With DFT (r2SCAN), we obtain for Cu2La4N (#12) a magnetisation of 0.076 T and a spin polarisation at Fermi level of -6 %.
With hybrid DFT (HSE06), we obtain for beta-Sn2P2O7 a calculated band gap of 4.07 eV.
With r2SCAN+U, we obtain for LiVCl3 (C2/m) a nearest neighbours (Li–Cl) of 2.32 Å and a nearest neighbours (V–Cl) of 2.48 Å.
Calculations on Sr2Pd3Sn4Ge (P-4m2) with DFT (r2SCAN) yield an electrons per atom (filled shells, Pd 4d) of 9.4, a band centre from the Fermi level (filled shells, Pd 4d) of -3.26 eV, an electrons per atom (filled shells, Sn 5s) of 1.5, a band centre from the Fermi level (filled shells, Sn 5s) of -7.49 eV, an electrons per atom (filled shells, Sn 5p) of 2.9 and a band centre from the Fermi level (filled shells, Sn 5p) of -2.91 eV.
With DFT (r2SCAN), we obtain for AlRuNiMn (#216) a magnetic moment of 1.02 μB/atom.
Calculations on ZnAgIrMg (#216) with DFT (r2SCAN) yield an absorption of a small sphere in water (400 to 700 nm) of 25 μm²/μm³ and an absorption of a small sphere in water (700 to 1350 nm) of 4.2 μm²/μm³.
Calculations on AgCs3F6 (#139) with DFT (r2SCAN) yield an electrons per atom (filled shells, Cs 5p) of 5.9, a band centre from the valence band top (filled shells, Cs 5p) of -5.99 eV, an electrons per atom (filled shells, Ag 4d) of 8.9, a band centre from the valence band top (filled shells, Ag 4d) of -3.92 eV, an electrons per atom (filled shells, F 2p) of 5.7 and a band centre from the valence band top (filled shells, F 2p) of -2.35 eV.
Calculations on La3YGa4 (P4/mmm) with DFT (r2SCAN) yield an absorption of a small sphere in water (400 to 700 nm) of 15 μm²/μm³ and an absorption of a small sphere in water (700 to 1350 nm) of 3.4 μm²/μm³.
Calculations on TaNbWRu (F-43m) with DFT (r2SCAN) yield a mean Bader charge (Ta) of 0.96 e, a mean Bader charge (Nb) of 1.04 e, a mean Bader charge (W) of -0.80 e and a mean Bader charge (Ru) of -1.21 e.
Calculations on AlAg2La8 (#12) with DFT (r2SCAN) yield a volume of 32.1 Å³/atom.
Calculations on GaPt (#62) with DFT (r2SCAN) yield a plasma frequency of 6.46 eV, a rms Fermi velocity of 10.3 ×10⁵ m/s, a resistivity times mean free path of 13.0 ×10⁻¹⁶ Ω m², a lowest plasma frequency of 4.11 eV, a highest plasma frequency of 7.49 eV and a resistivity times mean free path along best axis of 9.33 ×10⁻¹⁶ Ω m².
With DFT (r2SCAN), we obtain for InAu2Zr3 (#123) a states at Fermi level with spin-orbit coupling of 0.75 per eV per atom.